Calculated properties

Formula  Space group  Method  Remark  Formation energy [eV/atom]
double perovskite strontium iron niobate  I4/m, No. 87  r2SCAN meta-GGA  not the ground state  -2.91
NaTiSe2  C2/c  LAK  doubtful: it includes the strain energy of another functional's geometry  -1.24